Calculated properties

DFT (PBEsol) predicts that Al$_7$As$_2$Sb$_5$ (R3m, #160) (+2% uniaxial strain along [11-20]) (remark: without LO-TO splitting) has an ω$_{max}$(Γ) of 357 cm⁻¹.